First-principles data

## Nb5Cr (Cmmm)
PET-OMat-S (machine-learned potential) results
remark: without LO-TO splitting
highest optical phonon frequency at Γ: 244 cm⁻¹

## CaFe2O4-type strontium indate, +2.4% uniaxial strain along [001], other dimensions held
DFT (PBEsol) results
remark: without LO-TO splitting
highest optical phonon frequency at Γ: 553 cm⁻¹

## MgZn2O3 (P-4m2)
DFT (r2SCAN) results
remark: without LO-TO splitting
highest optical phonon frequency at Γ: 640 cm⁻¹

## KCdSbBrF5 (P1)
DFT (PBEsol) results
remark: without LO-TO splitting
highest optical phonon frequency at Γ: 454 cm⁻¹